DFT results

At the r2SCAN+rVV10 level, HgSb2F12 [No. 148] shows a calculated density of 5.34 g/cm3, an energy above the convex hull of competing phases of 5 meV per atom and a cohesive energy per atom of 3.46 eV per atom. At the r²SCAN level, FeCoSi2 [No. 11] shows a maximum magnetic moment on an individual atom of 1.71 μ_B, a magnetisation μ_0M of 0.00 T, an absolute value of the spin polarization at E_F of 0.00 % and an energetic preference for ferromagnetism over the lowest-lying alternative ordering of -43 meV per magnetic atom. According to optB88-vdW, Al2Te2Se [Cmc21] has a magnetic moment of 0.00 μ_B/atom. At the r²SCAN level, NdAlO3 [No. 63] shows a B_0 of 127 GPa. According to r²SCAN, Sr19CuIn12 [Pm] has a calculated density of 4.18 g/cm3, an energy above the convex hull of competing phases of 42 meV per atom, a cohesive energy per atom of 2.50 eV per atom and a total DOS at the Fermi energy of 0.61 per eV per atom. At the r²SCAN level, LiSc2Ti2N5 [No. 76] shows a shear elastic modulus of 145 GPa and a Young's modulus (Y) of 348 GPa. According to r²SCAN, the LiSc5Hf2(AsO4)8(110) surface [No. 121] (remark: may be polar) has a surface energy σ of 0.89 J/m2. According to r²SCAN, the ErCo3Si2(20-21) surface [No. 194] (no spin) has a surface energy σ of 2.41 J/m2. According to r2SCAN+rVV10, BaMg3GeBiF [P-3m1] has an E_form of -1.29 eV per atom. At the HSE06 level, (NH4)2MgRuF6 [No. 87] shows a magnetic moment of 0.00 μ_B/atom. According to r²SCAN, NiRuAl2 [Fm-3m] has a B_0 of 200 GPa. According to r2SCAN+U, HgMnTe3O12 [No. 3] has a calculated density of 5.95 g/cm3.